Relaxed structures from a DFT study of Ta on Si's site at the Si core of the 30° Shockley partial in SiC (F-43m)

They can include metastable forms and reference structures, such as a clean host or a free molecule. Learned potentials proposed many of the starting structures, and made any amorphous part.

The defect in the perfect supercell (C288Si287Ta, charge +1), relaxed in r2SCAN:
576
Lattice="16.0065 -15.0911 0 16.0065 15.0911 0 0 0 12.3218" pbc="T T T"
C 16.007 -13.204 0
Si 17.786 -12.576 0
C 12.449 -10.687 0
C 17.783 -10.69 0
Si 14.228 -10.059 0
Si 19.56 -10.064 0.001
C 8.892 -8.173 0
C 14.227 -8.174 0
C 19.558 -8.176 0.001
Si 21.331 -7.552 0.004
Si 10.671 -7.544 0
Si 16.004 -7.546 0
C 10.671 -5.659 0
C 16.003 -5.66 0
C 21.319 -5.661 0.009
Si 7.116 -5.03 0
Si 12.448 -5.031 0
Si 17.778 -5.03 0.001
Si 23.077 -5.024 0.031
C 7.115 -3.144 0
C 12.449 -3.145 0
C 17.783 -3.144 0
C 23.116 -3.141 0.003
C 28.461 -3.141 0.002
Si 3.561 -2.515 0
Si 8.893 -2.517 0
Si 14.227 -2.517 0
Si 19.558 -2.513 0.001
Si 24.879 -2.476 0.031
C 3.558 -0.629 0
C 8.893 -0.63 0
C 14.228 -0.631 0
C 19.562 -0.628 0
C 24.893 -0.606 0.009
C 30.238 -0.626 0
Si 0.005 0.003 0.001
Si 5.337 -0.002 0
Si 10.672 -0.004 0
Si 16.006 -0.001 0
Si 21.338 0.005 0.001
Si 26.68 0.013 0.004
C 5.335 1.885 0
C 10.672 1.883 0
C 16.007 1.885 0
C 21.341 1.888 0
C 26.677 1.892 0.001
Si 7.114 2.509 0.001
Si 12.451 2.508 0
Si 17.785 2.515 0
Si 23.118 2.522 0.001
Si 28.458 2.521 0.001
C 7.112 4.397 0
C 12.452 4.396 0.001
C 17.786 4.401 0
C 23.12 4.405 0
Si 8.891 5.015 0.002
Si 14.232 5.025 0
Si 19.564 5.031 0
Si 24.899 5.034 0
C 8.892 6.911 0.002
C 14.23 6.915 0.001
C 19.565 6.917 0
Si 10.683 7.496 0.018
Si 16.012 7.544 0
Si 21.344 7.547 0
C 16.012 9.432 0.001
C 21.344 9.433 0
Si 12.5 10.066 0.018
Si 17.793 10.061 0
C 17.788 11.947 0
Si 14.242 12.582 0.002
C 10.733 9.388 0.103
Si 15.118 -12.575 1.541
C 15.116 -10.69 1.54
C 20.452 -10.69 1.54
Si 11.56 -10.058 1.541
Si 16.894 -10.061 1.541
C 11.559 -8.174 1.54
C 16.893 -8.175 1.541
C 22.23 -8.175 1.54
Si 8.004 -7.544 1.54
Si 13.337 -7.545 1.54
Si 18.668 -7.547 1.542
C 8.004 -5.659 1.54
C 13.337 -5.66 1.54
C 18.665 -5.66 1.543
C 24.006 -5.659 1.543
Si 9.782 -5.031 1.54
Si 15.114 -5.031 1.541
Si 20.435 -5.029 1.549
C 4.448 -3.144 1.54
C 9.782 -3.145 1.54
C 15.116 -3.145 1.54
C 20.448 -3.143 1.542
C 25.787 -3.141 1.543
Si 6.227 -2.516 1.54
Si 11.56 -2.517 1.54
Si 16.892 -2.515 1.54
Si 22.22 -2.507 1.548
Si 27.571 -2.509 1.545
C 0.891 -0.628 1.541
C 6.226 -0.629 1.54
C 11.561 -0.631 1.54
C 16.895 -0.629 1.54
C 22.228 -0.625 1.542
C 27.567 -0.627 1.54
Si 2.671 0 1.541
Si 8.004 -0.003 1.541
Si 13.339 -0.004 1.54
Si 18.671 0.001 1.54
Si 24.002 0.016 1.549
Si 29.349 0.004 1.541
C 2.668 1.887 1.54
C 8.004 1.884 1.541
C 13.34 1.883 1.54
C 18.674 1.887 1.54
C 24.007 1.895 1.543
C 29.345 1.888 1.54
Si 4.447 2.513 1.541
Si 9.782 2.508 1.541
Si 15.118 2.512 1.54
Si 20.451 2.518 1.54
Si 25.787 2.522 1.542
C 9.783 4.397 1.542
C 15.119 4.4 1.54
C 20.453 4.403 1.54
C 25.788 4.404 1.541
Si 6.223 5.026 1.541
Si 11.566 5.012 1.546
Si 16.898 5.029 1.54
Si 22.231 5.034 1.54
C 16.898 6.916 1.54
C 22.232 6.918 1.54
Si 7.999 7.54 1.545
Si 13.35 7.538 1.545
Si 18.678 7.546 1.54
C 18.678 9.432 1.54
Si 15.136 10.062 1.546
Si 20.457 10.061 1.54
C 15.122 11.948 1.542
Si 16.903 12.578 1.541
Si 25.78 -5.024 1.586
C 11.57 6.898 1.553
C 13.36 9.429 1.553
C 16.007 -13.205 3.08
Si 17.786 -12.576 3.081
C 12.449 -10.689 3.08
C 17.784 -10.69 3.081
Si 14.227 -10.06 3.081
Si 19.562 -10.062 3.081
C 8.892 -8.173 3.08
C 14.226 -8.175 3.081
C 19.562 -8.175 3.081
Si 10.67 -7.545 3.081
Si 16.003 -7.546 3.081
Si 21.337 -7.547 3.082
C 10.671 -5.659 3.08
C 16.002 -5.66 3.081
C 21.337 -5.659 3.082
Si 7.116 -5.03 3.08
Si 12.448 -5.031 3.08
Si 17.777 -5.03 3.083
Si 23.11 -5.028 3.088
C 7.115 -3.144 3.08
C 12.449 -3.145 3.08
C 17.782 -3.144 3.081
C 23.117 -3.142 3.082
C 28.458 -3.144 3.081
Si 3.561 -2.515 3.081
Si 8.894 -2.517 3.081
Si 14.227 -2.517 3.08
Si 19.557 -2.512 3.082
Si 24.893 -2.506 3.088
C 3.559 -0.628 3.081
C 8.893 -0.63 3.081
C 14.228 -0.631 3.08
C 19.561 -0.627 3.081
C 24.897 -0.624 3.082
C 30.235 -0.629 3.08
Si 0.003 0.001 3.081
Si 5.337 -0.001 3.081
Si 10.672 -0.004 3.081
Si 16.005 -0.001 3.08
Si 21.337 0.005 3.082
Si 26.677 0.005 3.082
C 5.336 1.886 3.081
C 10.672 1.883 3.081
C 16.007 1.885 3.08
C 21.34 1.889 3.081
C 26.677 1.888 3.08
Si 7.114 2.512 3.081
Si 12.452 2.507 3.082
Si 17.785 2.515 3.08
Si 23.117 2.523 3.082
Si 28.456 2.518 3.081
C 7.114 4.401 3.081
C 12.454 4.393 3.084
C 17.786 4.401 3.08
C 23.119 4.406 3.081
Si 8.892 5.025 3.082
Si 14.232 5.025 3.082
Si 19.564 5.032 3.08
Si 24.898 5.034 3.081
C 8.894 6.915 3.081
C 14.233 6.913 3.083
C 19.565 6.917 3.08
Si 10.673 7.537 3.086
Si 16.014 7.544 3.082
Si 21.344 7.547 3.08
C 10.675 9.429 3.096
C 16.016 9.431 3.084
C 21.344 9.433 3.08
Si 12.458 10.062 3.086
Si 17.794 10.061 3.082
C 17.788 11.947 3.081
Si 14.233 12.578 3.081
Si 15.118 -12.575 4.621
C 15.117 -10.69 4.621
C 20.453 -10.69 4.621
Si 11.559 -10.059 4.621
Si 16.895 -10.061 4.621
C 11.559 -8.174 4.621
C 16.894 -8.175 4.621
C 22.231 -8.175 4.621
Si 8.004 -7.544 4.621
Si 13.337 -7.546 4.621
Si 18.67 -7.546 4.621
C 8.004 -5.659 4.621
C 13.336 -5.66 4.621
C 18.67 -5.659 4.621
C 24.008 -5.659 4.621
Si 9.782 -5.031 4.621
Si 15.113 -5.031 4.621
Si 20.445 -5.029 4.621
Si 25.785 -5.028 4.621
C 4.449 -3.144 4.621
C 9.782 -3.145 4.621
C 15.115 -3.145 4.621
C 20.449 -3.143 4.621
C 25.788 -3.142 4.621
Si 6.227 -2.515 4.621
Si 11.56 -2.517 4.621
Si 16.892 -2.515 4.621
Si 22.224 -2.51 4.621
Si 27.568 -2.512 4.621
C 0.89 -0.629 4.621
C 6.226 -0.629 4.621
C 11.561 -0.631 4.621
C 16.894 -0.629 4.621
C 22.229 -0.626 4.621
C 27.567 -0.628 4.621
Si 2.67 0 4.621
Si 8.005 -0.002 4.621
Si 13.34 -0.005 4.621
Si 18.671 0.002 4.621
Si 24.005 0.007 4.621
Si 29.347 0.003 4.621
C 2.668 1.886 4.621
C 8.004 1.886 4.621
C 13.341 1.881 4.621
C 18.673 1.887 4.621
C 24.008 1.89 4.621
C 29.345 1.887 4.621
Si 4.447 2.514 4.621
Si 9.783 2.51 4.621
Si 15.119 2.511 4.621
Si 20.45 2.518 4.621
Si 25.787 2.519 4.621
C 9.783 4.4 4.621
C 15.12 4.399 4.621
C 20.452 4.403 4.621
C 25.787 4.403 4.621
Si 6.223 5.028 4.621
Si 11.563 5.022 4.621
Si 16.899 5.029 4.621
Si 22.23 5.035 4.621
C 11.565 6.912 4.621
C 16.9 6.915 4.621
C 22.231 6.919 4.621
Si 8.001 7.543 4.621
Si 13.345 7.542 4.621
Si 18.679 7.546 4.621
C 13.345 9.429 4.621
C 18.68 9.432 4.621
Si 15.126 10.061 4.621
Si 20.458 10.061 4.621
C 15.12 11.947 4.621
Si 16.901 12.577 4.621
C 10.675 9.429 6.146
C 16.007 -13.205 6.161
Si 17.786 -12.576 6.161
C 12.449 -10.689 6.161
C 17.784 -10.69 6.161
Si 14.227 -10.06 6.161
Si 19.562 -10.062 6.161
C 8.892 -8.173 6.161
C 14.226 -8.175 6.161
C 19.562 -8.175 6.161
Si 10.67 -7.545 6.161
Si 16.003 -7.546 6.16
Si 21.337 -7.547 6.16
C 10.671 -5.659 6.161
C 16.002 -5.66 6.16
C 21.337 -5.659 6.16
Si 7.116 -5.03 6.161
Si 12.448 -5.031 6.161
Si 17.777 -5.03 6.159
Si 23.11 -5.028 6.154
C 7.115 -3.144 6.161
C 12.449 -3.145 6.161
C 17.782 -3.144 6.16
C 23.117 -3.142 6.16
C 28.458 -3.144 6.16
Si 3.561 -2.515 6.16
Si 8.894 -2.517 6.161
Si 14.227 -2.517 6.161
Si 19.557 -2.512 6.159
Si 24.893 -2.506 6.154
C 3.559 -0.628 6.161
C 8.893 -0.63 6.161
C 14.228 -0.631 6.161
C 19.561 -0.627 6.16
C 24.897 -0.624 6.16
C 30.235 -0.629 6.161
Si 0.003 0.001 6.16
Si 5.337 -0.001 6.161
Si 10.672 -0.004 6.161
Si 16.005 -0.001 6.161
Si 21.337 0.005 6.159
Si 26.677 0.005 6.159
C 5.336 1.886 6.161
C 10.672 1.883 6.16
C 16.007 1.885 6.161
C 21.34 1.889 6.16
C 26.677 1.888 6.161
Si 7.114 2.512 6.161
Si 12.452 2.507 6.16
Si 17.785 2.515 6.161
Si 23.117 2.523 6.159
Si 28.456 2.518 6.16
C 7.114 4.401 6.161
C 12.454 4.393 6.158
C 17.786 4.401 6.161
C 23.119 4.406 6.16
Si 8.893 5.025 6.16
Si 14.232 5.025 6.16
Si 19.564 5.032 6.161
Si 24.898 5.034 6.16
C 8.894 6.915 6.161
C 14.233 6.913 6.159
C 19.565 6.917 6.161
Si 10.673 7.537 6.155
Si 16.014 7.544 6.16
Si 21.344 7.547 6.161
C 16.016 9.431 6.158
C 21.344 9.433 6.161
Si 12.458 10.062 6.155
Si 17.794 10.061 6.159
C 17.788 11.947 6.16
Si 14.233 12.578 6.16
Si 15.118 -12.575 7.701
C 15.116 -10.69 7.701
C 20.452 -10.69 7.701
Si 11.56 -10.058 7.701
Si 16.894 -10.061 7.701
C 11.559 -8.174 7.701
C 16.893 -8.175 7.701
C 22.23 -8.175 7.701
Si 8.004 -7.544 7.701
Si 13.337 -7.545 7.701
Si 18.668 -7.547 7.7
C 8.004 -5.659 7.701
C 13.337 -5.66 7.701
C 18.665 -5.66 7.698
C 24.007 -5.659 7.698
Si 9.782 -5.031 7.701
Si 15.114 -5.031 7.701
Si 20.435 -5.029 7.693
Si 25.78 -5.024 7.655
C 4.448 -3.144 7.701
C 9.782 -3.145 7.701
C 15.116 -3.145 7.701
C 20.448 -3.143 7.699
C 25.787 -3.141 7.698
Si 6.227 -2.516 7.701
Si 11.56 -2.517 7.701
Si 16.892 -2.515 7.701
Si 22.22 -2.507 7.694
Si 27.571 -2.509 7.696
C 0.891 -0.628 7.701
C 6.226 -0.629 7.701
C 11.561 -0.631 7.701
C 16.895 -0.629 7.702
C 22.228 -0.625 7.699
C 27.567 -0.627 7.701
Si 2.671 0 7.701
Si 8.004 -0.003 7.701
Si 13.339 -0.004 7.701
Si 18.671 0.001 7.701
Si 24.002 0.016 7.692
Si 29.349 0.004 7.7
C 2.668 1.887 7.701
C 8.004 1.884 7.701
C 13.34 1.883 7.701
C 18.674 1.887 7.701
C 24.007 1.895 7.698
C 29.345 1.888 7.701
Si 4.447 2.513 7.701
Si 9.782 2.508 7.7
Si 15.118 2.512 7.701
Si 20.451 2.518 7.701
Si 25.787 2.522 7.699
C 9.783 4.397 7.7
C 15.119 4.4 7.701
C 20.453 4.403 7.701
C 25.788 4.404 7.701
Si 6.223 5.026 7.7
Si 11.566 5.012 7.695
Si 16.898 5.029 7.701
Si 22.231 5.034 7.701
C 11.57 6.898 7.689
C 16.898 6.916 7.701
C 22.232 6.918 7.701
Si 7.999 7.54 7.696
Si 13.35 7.538 7.697
Si 18.678 7.546 7.701
C 13.36 9.429 7.688
C 18.678 9.432 7.701
Si 15.136 10.062 7.695
Si 20.457 10.061 7.701
C 15.122 11.948 7.699
Si 16.903 12.578 7.7
C 10.733 9.388 9.138
C 16.007 -13.204 9.241
Si 17.786 -12.576 9.241
C 12.449 -10.687 9.241
C 17.783 -10.69 9.241
Si 14.228 -10.059 9.241
Si 19.56 -10.064 9.241
C 8.892 -8.173 9.241
C 14.227 -8.174 9.241
C 19.558 -8.176 9.241
Si 21.331 -7.552 9.238
Si 10.671 -7.544 9.241
Si 16.004 -7.546 9.241
C 10.671 -5.659 9.241
C 16.003 -5.66 9.241
C 21.319 -5.661 9.233
Si 7.116 -5.03 9.241
Si 12.448 -5.031 9.241
Si 17.778 -5.03 9.241
Si 23.077 -5.024 9.21
C 7.115 -3.144 9.241
C 12.449 -3.145 9.242
C 17.783 -3.144 9.241
C 23.116 -3.141 9.239
C 28.461 -3.141 9.24
Si 3.561 -2.515 9.241
Si 8.893 -2.517 9.241
Si 14.227 -2.517 9.242
Si 19.558 -2.513 9.241
Si 24.879 -2.476 9.21
C 3.558 -0.629 9.241
C 8.893 -0.63 9.241
C 14.228 -0.63 9.242
C 19.562 -0.628 9.241
C 24.893 -0.606 9.233
C 30.238 -0.626 9.241
Si 0.005 0.003 9.241
Si 5.337 -0.002 9.241
Si 10.672 -0.004 9.241
Si 16.006 -0.001 9.242
Si 21.338 0.005 9.241
Si 26.68 0.013 9.237
C 5.335 1.885 9.241
C 10.672 1.883 9.241
C 16.007 1.885 9.242
C 21.341 1.888 9.241
C 26.677 1.892 9.241
Si 7.114 2.509 9.241
Si 12.451 2.508 9.241
Si 17.785 2.515 9.242
Si 23.118 2.522 9.24
Si 28.458 2.521 9.241
C 7.112 4.397 9.241
C 12.452 4.396 9.24
C 17.786 4.401 9.242
C 23.12 4.405 9.241
Si 8.891 5.015 9.239
Si 14.232 5.025 9.241
Si 19.564 5.031 9.241
Si 24.899 5.034 9.241
C 8.892 6.911 9.24
C 14.23 6.915 9.241
C 19.565 6.917 9.241
Si 10.683 7.496 9.223
Si 16.013 7.544 9.241
Si 21.344 7.547 9.241
C 16.012 9.432 9.24
C 21.344 9.433 9.241
Si 12.5 10.066 9.223
Si 17.793 10.061 9.241
C 17.788 11.947 9.241
Si 14.242 12.582 9.239
Si 15.121 -12.571 10.782
C 15.117 -10.687 10.782
C 20.447 -10.696 10.782
Si 11.56 -10.058 10.782
Si 16.895 -10.06 10.782
C 11.56 -8.173 10.782
C 16.893 -8.175 10.782
C 22.214 -8.192 10.782
Si 8.004 -7.544 10.782
Si 13.338 -7.545 10.782
Si 18.669 -7.547 10.782
C 8.004 -5.659 10.782
C 13.338 -5.66 10.782
C 18.668 -5.66 10.782
C 23.887 -5.703 10.782
Si 9.782 -5.031 10.782
Si 15.114 -5.031 10.782
Si 20.438 -5.029 10.782
Ta 25.787 -5.03 10.782
C 4.448 -3.144 10.782
C 9.782 -3.145 10.782
C 15.116 -3.145 10.782
C 20.45 -3.144 10.782
C 25.788 -3.013 10.782
Si 6.227 -2.516 10.782
Si 11.56 -2.517 10.782
Si 16.893 -2.515 10.782
Si 22.222 -2.508 10.782
Si 27.605 -2.477 10.781
C 0.891 -0.628 10.781
C 6.225 -0.63 10.782
C 11.561 -0.631 10.782
C 16.895 -0.629 10.782
C 22.23 -0.626 10.782
C 27.577 -0.607 10.781
Si 2.67 -0.001 10.782
Si 8.004 -0.004 10.782
Si 13.339 -0.004 10.782
Si 18.672 0.001 10.782
Si 24.003 0.013 10.782
Si 29.358 0.014 10.781
C 2.667 1.885 10.782
C 8.003 1.884 10.782
C 13.34 1.883 10.782
C 18.674 1.887 10.782
C 24.008 1.893 10.782
C 29.349 1.894 10.781
Si 4.444 2.51 10.782
Si 9.782 2.507 10.782
Si 15.118 2.512 10.782
Si 20.451 2.518 10.782
Si 25.788 2.522 10.781
C 9.783 4.397 10.782
C 15.118 4.4 10.782
C 20.453 4.403 10.782
C 25.788 4.405 10.782
Si 6.216 5.014 10.782
Si 11.564 5.015 10.782
Si 16.898 5.029 10.782
Si 22.231 5.034 10.782
C 11.564 6.91 10.782
C 16.898 6.916 10.782
C 22.232 6.918 10.782
Si 7.98 7.497 10.782
Si 13.348 7.539 10.782
Si 18.678 7.546 10.781
C 13.346 9.431 10.781
C 18.678 9.432 10.781
Si 15.133 10.062 10.781
Si 20.457 10.061 10.781
C 15.121 11.948 10.781
Si 16.903 12.578 10.781
